Simulation summary

[RPBE on r2SCAN geometries] In on Ta's site in amorphous TaB2, mean over sites (remark: not checked against measurements; a learned potential made the glass; some hops end in hardly any well; only 2 sites gave a value; sites were chosen for an easy hop of the host's atom): activation barrier for a jump into an adjacent vacant Ta site = 0.66 eV, difference in vacancy-mediated diffusion activation energy from Ta self-diffusion, taken as barrier difference less vacancy binding energy = -1.85 eV
[PBEsol on r2SCAN geometries] W at an Ta site in a-Ru50Ta50, site-averaged (remark: not checked against measurements; a learned potential made the glass; only 1 site gave a value; sites were chosen for an easy hop of the host's atom): activation barrier for a jump into an adjacent vacant Ta site = 1.13 eV
[RPBE on r2SCAN geometries] Pd on Ta's site in amorphous Ta39Al14N47, mean over sites (remark: not checked against measurements; a learned potential made the glass; some hops don't start from their lowest state; sites were chosen for an easy hop of the host's atom): activation barrier for a jump into an adjacent vacant Ta site = 0.61 eV